Computed values

r2SCAN with spin-orbit coupling, by independent particles and with the shift to G0W0's gap run on ordered ZnSiSb0.5As1.5 (space group #5), gap: G0W0, wavelength: 589, thickness: 500 (remark: rough) finished: absorption coefficient at 589 nm with SOC = 2.03 per μm